PET-OMAD-S (machine-learned potential) run on Ga2AlPAs2 (P3m1) finished: elastic stiffness constant C44 = 33.62 GPa
DFT-PBEsol run on In (indium metal) (I4/mmm, no. 139), point defect Zn_In, sublattice concentration 1/27 finished: ΔE_sub = 0.4 eV
optB88-vdW run on Al3 As1 B3 P5 (Pmm2, no. 25), neutral point defect P_Al (next to 4 P), 24-atom supercell, elemental reference states (remark: doubtful: it includes the strain energy of another functional's geometry) finished: defect formation energy = 2.9 eV
DFT (r2SCAN) run on Al5 As3 Ga1 N1 P2 (Cm, no. 8), neutral point defect P_As (site 2 of 3), 36-atom simulation cell finished: average outward displacement of the defect's nearest neighbors = -0.057 Å, maximum displacement of a host atom from its unrelaxed position = 0.068 Å
WC run on osbornite (titanium mononitride), (001) surface plane, 12.6 Å thick film (remark: doubtful: it includes the strain energy of another functional's geometry) finished: surface formation energy = 1.4 J m-2
DFT-PBE run on TiMoC (P3m1), (11-20) surface, 4.5 Å film finished: surface formation energy = 2.9 J m-2
DFT-PBEsol run on LiZn (Pm-3m), (110) surface, 12.9 Å film finished: surface formation energy = 0.7 J m-2
PBE+SOC run on ordered Hf0.5Ti0.5Se2, point defect Cl_Se (next to 2 Hf and 1 Ti) in a sheet, 12.5% Cl substitution (remark: doubtful) finished: density of states within about 0.4 eV of the Fermi energy = 0.368 states/eV per atom